Computed values

r²SCAN+rVV10 run on La3 Pb1 S8 Sb4 Se4 (100) [P1] finished: γ_surf = 0.4 J/m2
r2SCAN meta-GGA run on Mg2BeZn3P4 [P-3m1], (01-11) surface finished: γ_surf = 0.7 J/m2
r2SCAN meta-GGA run on ordered AuIn0.5Al1.5 (0001) [R-3m] finished: γ_surf = 0.7 J/m2
r2SCAN meta-GGA run on Mn2 P1 (210) [Pnma] finished: γ_surf = 1.6 J/m2
r2SCAN meta-GGA run on scheelite-type LuVO4 [I41/a], (112) surface finished: γ_surf = 1.1 J/m2
r2SCAN meta-GGA run on B2 Mg1 Os1 (101) [Pnma] finished: γ_surf = 1.9 J/m2
r2SCAN meta-GGA run on Al5 Ti3 (11-1) [C2/m] finished: γ_surf = 1.6 J/m2
r2SCAN meta-GGA run on TiBeSi [P63/mmc], (10-14) surface finished: γ_surf = 2.0 J/m2
r²SCAN+rVV10 run on Ge1 Pt5 (01-11) [P-3m1] finished: γ_surf = 1.7 J/m2
r2SCAN meta-GGA run on Ag1 In2 Th5 (101) [I4/mcm] finished: γ_surf = 1.0 J/m2
r2SCAN meta-GGA run on cubic GaAs (110) finished: γ_surf = 0.7 J/m2 [experiment: surface energy = 0.86 J/m² (zinc-blende, (110) face)]
r2SCAN meta-GGA run on Ac1 As1 S1 (20-1) [P2_1/m] finished: γ_surf = 0.7 J/m2
r2SCAN meta-GGA run on Y11AgTa4O28 [P2], (011) surface (remark: may be polar) finished: γ_surf = 1.1 J/m2
r²SCAN+rVV10 run on I8 In2 Pd1 (10-1) [C2/m] finished: γ_surf = 0.1 J/m2
r2SCAN meta-GGA run on Hf3TaWSi3N [P-6c2], (10-10) surface finished: γ_surf = 2.2 J/m2
r2SCAN meta-GGA run on C27 Ca26 Se9 Th1 (10-10) [P3m1] finished: γ_surf = 0.9 J/m2